Calculated properties

- HfMo3Se2Te6 in P3m1, trigonal, As atom occupying a Te lattice site (As_Te) (site 5 of 6), 1 in every 24 substituted: HSE12s density of states within about 0.4 eV of the Fermi level 0.209 states/eV per atom
- LaLuO3 in C2/m, monoclinic: r2SCAN meta-GGA (remark: doubtful) hole mass (harmonic mean over directions) 2.270 m_e
- cubic Hf3N4, Pt atom occupying a Hf lattice site (Pt_Hf), 1 in every 12 substituted: GGA-PBEsol substitution energy 7.7 eV
- MgVPd14 in P4/mmm, tetragonal, Cu atom occupying a Pd lattice site (Cu_Pd) (site 1 of 5), 1 in every 28 substituted: r2SCAN+D3(BJ) (remark: doubtful: it includes the strain energy of another functional's geometry) substitution energy 0.0 eV
- Ta2TiO6 in P42/mnm, (001) surface, 13.3 Å film: MACE-MPA-0 (machine-learned potential) surface energy 1.2 J/m²
- Pb2Ti3O8 in P-1, Sb substituting for Pb, 1 in 4: HSE06 hybrid DFT calculated widest gap near the Fermi level 1.866 eV, calculated gap between filled and empty levels 1.502 eV, net spin moment of the cell 1 μB, largest spin moment on one atom 0.653 μB
- ZrIn7S8 in P1, triclinic, intermediate pair configuration: r2SCAN-L (remark: doubtful: it includes the strain energy of another functional's geometry) interaction energy of the pair (negative for attraction) -0.810 eV
- ThMn12 in I4/mmm, Fe substituting for Mn (14-fold site), 1 in 24: r2SCAN meta-GGA (remark: doubtful) density of states within about 0.4 eV of the Fermi level 0.844 states/eV per atom, spin polarisation near the Fermi level -14.21 %, net spin moment of the cell 24.51 μB, largest spin moment on one atom 3.879 μB
- D022 NbPd3 in I4/mmm, Ru substituting for Pd (site 2 of 2), 1 in 27: HSE06 hybrid DFT density of states within about 0.4 eV of the Fermi level 0.355 states/eV per atom
- Ra2CuPoO6 in Fm-3m, cubic, neutral Cu vacancy (V_Cu), 40 atoms per supercell: HSE06 hybrid DFT density of states within about 0.4 eV of the Fermi level 0.254 states/eV per atom
- zinc blende ZnPo, neutral Po vacancy (V_Po), supercell of 32 atoms, under zinc-rich conditions: r2SCAN meta-GGA (remark: doubtful) formation energy 2.6 eV
- NbV5W4 (1 0 1) surface in P4/mmm, tetragonal, 12.0 Å thick layer: GGA-PBEsol calculated band gap 0.0 eV
- MoRh4 (1 1 0) surface in I4/m, tetragonal, 4.3 Å thick layer: HSE12 calculated band gap 0.0 eV
- CrAg3S4 in I-42m, tetragonal, As atom occupying a S lattice site (As_S), 1 in every 16 substituted: PBEsol+DMFT largest lasting moment of a d shell in the paramagnet 1.528 μB, largest instantaneous moment of a d shell 2.336 μB
- Mg2V2O7 in C2/m, P substituting for O (4-fold site), 1 in 21: r2SCAN meta-GGA net spin moment of the cell 1 μB, largest spin moment on one atom 0.404 μB
- Mg2CdHgTe4 in Amm2, orthorhombic, neutral interstitial Li (Li_i), 32 atoms per supercell: r2SCAN meta-GGA largest shift of a host atom 0.148 Å
- PtSeTe in P3m1, (11-20) surface, 5.9 Å film: PET-MAD-S 1.6 (machine-learned potential) surface energy 0.8 J/m²
- ScMnFeCoC in Pmmm, orthorhombic: HSE06 hybrid DFT density of states within about 0.4 eV of the Fermi level 0.374 states/eV per atom, spin polarisation near the Fermi level -12.40 %, largest spin moment on one atom 3.080 μB
- AuAgF5 in C2/c, Cd substituting for Ag, 1 in 4: MS-B86bl (remark: doubtful: it includes the strain energy of another functional's geometry) substitution energy -3.2 eV
- Ti2VSn (1 1 0) surface in P4/mmm, tetragonal, 7.0 Å thick layer: HSE06 hybrid DFT work function 4.6 eV
- orthorhombic SrCuO2, S atom occupying an O lattice site (S_O) (3-fold site), 1 in every 16 substituted: GGA-PBEsol substitution energy 2.3 eV
- Zr6PdTe2 (10-10) surface in P-62m, hexagonal, 6.7 Å thick layer: HSE06 hybrid DFT calculated band gap 0.0 eV
- Mg3Zn8Ga in Cm, neutral Zn vacancy (site 2 of 4), 36-atom cell, from the pure elements: HSE06 hybrid DFT (remark: doubtful: it includes the strain energy of another functional's geometry) formation energy 0.2 eV
- PdTe in R-3m, rhombohedral, neutral Te vacancy (V_Te), 28 atoms per supercell: r2SCAN meta-GGA density of states within about 0.4 eV of the Fermi level 0.502 states/eV per atom
- GdPt2Si2 in P4/nmm, (100) surface, 4.2 Å film: HSE06 hybrid DFT calculated band gap 0.0 eV
- chalcopyrite CdSiP2, Ge atom occupying a Si lattice site (Ge_Si), 1 in every 8 substituted: DD-r2SCANH calculated widest gap near the Fermi level 2.090 eV, calculated gap between filled and empty levels 2.090 eV [lab value: undoped CdSiP2 (chalcopyrite, I-42d): band gap 2.2 eV (0 K)]
- Y3Pt2Au3 in P31m, trigonal, neutral Pt-on-Au antisite defect (Pt_Au), 24-atom cell, chemical potentials of the pure elements: r2SCAN+SOC (remark: doubtful: it includes the strain energy of another functional's geometry) formation energy -0.3 eV
- K3H2F in I4/mmm, tetragonal, O atom occupying a F lattice site (O_F), 1 in every 9 substituted: SevenNet-l3i5+D3(BJ) (machine-learned potential) substitution energy 3.4 eV
- HgAlSCl in P3m1, trigonal: GGA-PBEsol (remark: doubtful: it relaxed to a cell whose proportions differ from the given one's by over 8%) lowest optical phonon at the zone centre (negative if imaginary) 18.74 cm⁻¹
- Ni2Mo3O8 in P63mc, hexagonal: GGA-PBEsol calculated gap between filled and empty levels 0.000 eV
- Ga2Al2NP3 in P1, neutral P vacancy (site 2 of 3), 32-atom cell: r2SCAN meta-GGA net spin moment of the cell 1 μB, largest spin moment on one atom 0.105 μB
- ZnCdHg3STe4 in Cm, monoclinic: Stillinger-Weber (force field) shear modulus (Hill average) 17.65 GPa, Young's modulus (Hill average) 47.18 GPa, highest zone-centre vibration of the computed cell 389.6 cm⁻¹, Poisson's ratio (Hill average) 0.336, longitudinal speed of sound in a polycrystal 3.157 km/s, transverse speed of sound in a polycrystal 1.567 km/s